Computed values

With PBEsol, we obtain for a sheet of InSbTe3 (-0.75% biaxial strain in its plane) a strain energy per atom of 0.995 meV/atom and an average in-plane stress σ<sub>2D</sub> (+ tensile, − compressive) of -0.581 N/m.

With r2SCAN, we obtain for GaMn<sub>3</sub> [No. 223] (remark: doubtful) a cell volume per atom of 15.4 Å³ per atom.

Calculations on MnGa4 [Im-3m] (+3% uniaxial strain along [111], other dimensions held) with SevenNet-0 (machine-learned potential) yield a strain energy per atom of 6.352 meV/atom and a uniaxial stress σ (positive in tension) of 3.710 GPa.

Calculations on Ca3MnO4 [C2/m] (+0.5% biaxial strain in the (010) plane) with PBEsol yield a largest on-site spin moment of 4.316 μB, a strain energy per atom of 0.409 meV/atom and a mean in-plane stress σ<sub>∥</sub> (positive = tensile) of 1.167 GPa.

Calculations on W<sub>3</sub>Ti<sub>3</sub>Nb<sub>2</sub>N<sub>8</sub> [No. 156] ((0001) biaxial strain, ε = +2%) with r2SCAN yield a cell parameter a of 2.951 Å, a lattice constant c of 22.33 Å, a density of 9.796 g/cm3, an average distance from each atom to its closest neighbor of 2.178 Å, a distance from tungsten to the closest atom in its first coordination shell of 2.151 Å and a largest W–ligand distance in the first coordination shell of 2.204 Å.

With PBE, we obtain for Ga2Al2N3As [Cm] (-1.5% uniaxial strain along [001]) a cell parameter a of 12.47 Å, a lattice parameter b of 3.400 Å, a lattice constant c of 5.805 Å, a density of 4.697 g/cm3, an average distance from each atom to its closest neighbor of 2.012 Å and a distance from arsenic to the closest atom in its first coordination shell of 2.283 Å.

Calculations on Nb2WVO8 [Pmmm] with LDA (VWN) yield a DOS near E<sub>F</sub> (about ±0.4 eV) of 0.523 states/eV per atom, a spin polarization ratio near the Fermi energy of 21.64 % and a largest on-site spin moment of 1.522 μB.

Calculations on a nanosheet of Hf<sub>4</sub>Se<sub>3</sub>S<sub>5</sub> with PBEsol yield a cell parameter a of 7.276 Å, a lattice parameter b of 12.60 Å, an average distance from each atom to its closest neighbor of 2.560 Å, a vertical distance between the top and bottom atoms of 3.247 Å, a distance from selenium to the closest atom in its first coordination shell of 2.651 Å and a largest Se–ligand distance in the first coordination shell of 2.665 Å.

Calculations on MnHfSr<sub>2</sub>O<sub>6</sub> [No. 123] ((001) biaxial strain, ε = +1.2%) with RPBE (remark: not the ground state) yield a total magnetic moment per atom of 0.30 μ_B/atom.

Calculations on FeAlO3 [R-3] with PBE (remark: doubtful) yield a largest on-site spin moment of 3.678 μB.

Calculations on WReSe4 [P-6m2] (at 2 GPa) with LDA yield a total magnetic moment per atom of 0.00 μ_B/atom.

With PBE0, we obtain for Sc2GaAlO6 [R3] a calculated VBM–CBM gap of 6.95 eV.